harmonic transition-state theory on RPBE//rev-vdW-DF2 run on the reaction CH2C(O)CHC(CH)O* + O* → CH2C(O)CHC(C)O* + OH* on Mo(321) finished: common logarithm of the rate constant of the forward reaction in s⁻¹ per site, at 200 °C and unit coverages = 1.6, common logarithm of the rate constant of the forward reaction in s⁻¹ per site, at 300 °C and unit coverages = 3.6, common logarithm of the rate constant of the forward reaction in s⁻¹ per site, at 400 °C and unit coverages = 5.0, log10 kb (s⁻¹ per site, unit coverages) at 300 °C = 3.5